First-principles data

compound, space group, functional, formation energy per atom [eV atom⁻¹]
CsRb2CrF6 (cesium rubidium chromium fluoride), Fm-3m, HSE, -2.96